First-principles data

When ordered Cd0.5Zn0.5S0.5Se0.5 (space group P3m1) is calculated with DFT (LDA), the density is 5.259 g/cm^3, the ⟨dNN⟩ is 2.402 Å, the a-axis lattice constant is 3.989 Å, the c is 13.24 Å and the average Cd-site bond length (4 nearest neighbors) is 2.535 Å.

We ran PBE+D3(BJ) on ordered AlTe0.25Se0.5S0.25 (space group P3m1) and found that its density is 3.517 g/cm^3, its ⟨dNN⟩ is 2.471 Å, its a-axis lattice constant is 3.772 Å, its c is 16.30 Å and its average Al-site bond length (4 nearest neighbors) is 2.498 Å.

We ran DFT (LDA) on Ga2BP3 (space group Cc) and found that its density is 4.111 g/cm^3, its ⟨dNN⟩ is 2.084 Å, its a-axis lattice constant is 6.212 Å, its cell length b is 10.85 Å, its c is 6.154 Å and its conventional unit-cell parameter β is 108.6 °.

We ran DFT-PBEsol on AuZn3 (space group R-3m) and found that its density is 10.95 g/cm^3, its ⟨dNN⟩ is 2.668 Å, its a-axis lattice constant is 2.838 Å, its c is 25.64 Å and its average Zn-site bond length (12 nearest neighbors) is 2.757 Å.

We ran DFT-PBE on CdIn4As4O (space group R3m) and found that its density is 5.421 g/cm^3, its ⟨dNN⟩ is 2.524 Å, its a-axis lattice constant is 4.288 Å, its c is 51.20 Å and its average O-site bond length (4 nearest neighbors) is 2.437 Å.

When LiSbS2 (space group R-3m) is calculated with DFT-PBEsol, the density is 4.053 g/cm^3, the ⟨dNN⟩ is 2.686 Å, the a-axis lattice constant is 3.845 Å, the c is 18.50 Å and the average Li-site bond length (6 nearest neighbors) is 2.669 Å.

When B3N2Sb (space group P-6m2) is calculated with r2SCAN+rVV10, the density is 3.514 g/cm^3, the ⟨dNN⟩ is 1.801 Å, the a-axis lattice constant is 3.120 Å and the average Sb-site bond length (3 nearest neighbors) is 1.801 Å.

We ran DFT-r2SCAN on Ta6HfC7 (space group Immm) and found that its density is 14.19 g/cm^3, its ⟨dNN⟩ is 2.233 Å, its a-axis lattice constant is 3.170 Å, its cell length b is 4.488 Å, its c is 22.18 Å and its average Hf-site bond length (6 nearest neighbors) is 2.265 Å.